We ran DFT-r2SCAN on NbRhP (space group Pnma) and found that its reflectivity (450 nm) is 51 %, its reflectivity (550 nm) is 52 %, its reflectivity (633 nm) is 54 % and its reflectivity (650 nm) is 55 %.

When Zn₂Cu₄La₃ (space group C2/m) is calculated with DFT-r2SCAN, the reflectivity (450 nm) is 44 %, the reflectivity (550 nm) is 66 %, the reflectivity (633 nm) is 77 % and the reflectivity (650 nm) is 79 %.

We ran DFT-r2SCAN on IrLa₂Ge₃ (space group P6/mmm) and found that its reflectivity (450 nm) is 43 %, its reflectivity (550 nm) is 48 %, its reflectivity (633 nm) is 49 % and its reflectivity (650 nm) is 49 %.

When Co₂Ti₆N (space group P2₁/c) is calculated with DFT-r2SCAN, the reflectivity (450 nm) is 55 %, the reflectivity (550 nm) is 53 %, the reflectivity (633 nm) is 53 % and the reflectivity (650 nm) is 53 %.